compound; space group; theory; remark; ΔHf [eV per atom]
Zr2SSe2Te; Cm; rev-vdW-DF2; -; -1.39
Fe₄Pt₅; I4/mmm; r²SCAN; -; -0.25
Zr₂HfGa₅; I4mm; DFT-LDA; -; -0.54
Ta₂AlC; R3̄m; vdW-DF; doubtful: it includes the strain energy of another functional's geometry; -0.44
Sr3PCl3; Pm-3m; DFT-LDA; -; -2.21
Mo2RhCu; Pmmm; GAM; -; 0.12
WVCSi; Pmm2; HSE; doubtful: it includes the strain energy of another functional's geometry; -0.09
CuBi₂VO₆; C2/m; HSE; doubtful: a missing or small moment may come from starting with too little spin, or none; -1.33